| crystal | symmetry | theory | average Bader volume of Hf [Å³] | average Bader volume of Cu [Å³] | average Bader volume of Au [Å³] |
|---|---|---|---|---|---|
| tetragonal Hf$_{2}$Cu$_{3}$Au | P4mm, tetragonal | r²SCAN | 14.1 | 15.1 | 21.3 |